Calculated properties

GFN1-xTB (tight binding) run on Ge9Si5 [Cm] finished: calculated widest DOS gap near the Fermi level E_F = 0.317 eV, calculated E_gap (HOMO-LUMO) = 0.317 eV
MACE-MPA-0+D3(BJ) (machine-learned potential) run on PdSe6Br2 [P-1], neutral Se vacancy (site 3 of 3), 27-atom cell, from the pure elements finished: defect formation enthalpy ΔH_f = 0.77 eV
HSE06 run on Cr2B [I4/mcm], Mn replacing Cr (MnCr), 1/16 substitution finished: DOS within ~0.4 eV of E_F = 0.450 states/eV per atom
HSE12 run on AgSbS2 [P2/c], (001) surface, 10.8 Å film finished: VBM depth below vacuum = 6.07 eV
MACE-MPA-0 (machine-learned potential) run on BaGaAl [P3m1], neutral Al vacancy, 54-atom cell, from the pure elements finished: defect formation enthalpy ΔH_f = 1.25 eV
PBEsol run on Pt2NiCuAl6 [P3m1], neutral Al monovacancy (VAl) (next to 3 Cu and 3 Pt), relative to the pure elements, supercell of 30 atoms finished: defect formation enthalpy ΔH_f = 1.76 eV
r²SCAN run on Y4AuAl3 [P4/mmm], neutral Y monovacancy (VY) (14-fold site), simulation box of 32 atoms finished: DOS within ~0.4 eV of E_F = 0.505 states/eV per atom
MS-B86bl run on Fe2AlGe [P4/mmm], neutral antisite Al on the Ge sublattice (AlGe), simulation box of 32 atoms finished: DOS within ~0.4 eV of E_F = 0.733 states/eV per atom, near-E_F spin polarization = -30.97 %, largest local magnetic moment (spin contribution) = 0.376 μB
HSE06 run on Ca2Rh2Sb [C2/c] (remark: doubtful: it includes the strain energy of another functional's geometry) finished: heat of formation = -0.83 eV atom⁻¹
r2SCAN+rVV10 run on In2PSb [Pm], neutral P vacancy (site 2 of 3), 24-atom cell (remark: doubtful) finished: net magnetic moment of the simulation cell (spin only) = 0.332 μB, largest local magnetic moment (spin contribution) = 0.029 μB
SCAN0 run on MgCd3O4 [Cmmm] finished: calculated energy gap = 2.32 eV
MACE-MPA-0 (machine-learned potential) run on BaIrO4 [C2/c] (remark: doubtful: it relaxed to a cell whose proportions differ from the given one's by over 8%) finished: V/N = 17.9 Å³/atom